DFT results

Within hybrid DFT (HSE06), monoclinic In3Ga2Te5 (C2/m) is found to have a density of states N(E) averaged over approximately E_F ± 0.4 eV of 0.368 states/eV per atom.
A neutral Pd antisite on the Sn site (site 2 of 2) in tetragonal TiPd12Sn3 (P4/mmm) (32-atom cell) was studied in DFT (PBEsol), where its density of states N(E) averaged over approximately E_F ± 0.4 eV equals 0.590 states/eV per atom.
A Ru dopant on a Ti site in tetragonal Ti2C (I41/amd) (1 in 16) was studied in DFT (r2SCAN), where its density of states N(E) averaged over approximately E_F ± 0.4 eV equals 0.631 states/eV per atom.
rhombohedral Y8PTe4Se3 (R-3m) was studied in DFT (r2SCAN), where its density of states N(E) averaged over approximately E_F ± 0.4 eV equals 0.394 states/eV per atom.
hexagonal TiMoS4 (P-6m2) was studied in GFN1-xTB (tight binding) (remark: doubtful: it relaxed to a cell whose proportions differ from the given one's by over 8%), where its density of states N(E) averaged over approximately E_F ± 0.4 eV equals 0.465 states/eV per atom, its G_Hill equals 18.25 GPa, its Young's modulus (Voigt–Reuss–Hill average) equals 49.25 GPa, its C11 equals 138.6 GPa, its C12 equals 49.43 GPa and its C13 equals 15.42 GPa.
Within DFT (r2SCAN), Ti3VCo4 (P4/mmm) (remark: doubtful: the run may have ended in a false, metastable or unconverged electronic or spin state) is found to have a density of states N(E) averaged over approximately E_F ± 0.4 eV of 0.850 states/eV per atom, a spin polarization near E_F of 19.37 % and a maximum site-projected spin moment of 1.521 μB.
Within hybrid DFT (HSE06), monoclinic Ti2N2Se (C2/m) is found to have a density of states N(E) averaged over approximately E_F ± 0.4 eV of 0.074 states/eV per atom.
Within r²SCAN+rVV10, LaYSbTe (R3m) is found to have a density of states N(E) averaged over approximately E_F ± 0.4 eV of 0.432 states/eV per atom.
triclinic Pt7Cu4 (P-1) was studied in r²SCAN+SOC, where its density of states N(E) averaged over approximately E_F ± 0.4 eV equals 0.809 states/eV per atom.
Within HISS, purple plague (AuAl2) (Fm-3m) is found to have a density of states N(E) averaged over approximately E_F ± 0.4 eV of 0.257 states/eV per atom.
Within DFT (PBEsol), hexagonal LaPd3Ni2 (P6/mmm) is found to have a density of states N(E) averaged over approximately E_F ± 0.4 eV of 1.046 states/eV per atom.
TaIr2 (I41/amd) was studied in r²SCAN+SOC, where its density of states N(E) averaged over approximately E_F ± 0.4 eV equals 0.455 states/eV per atom.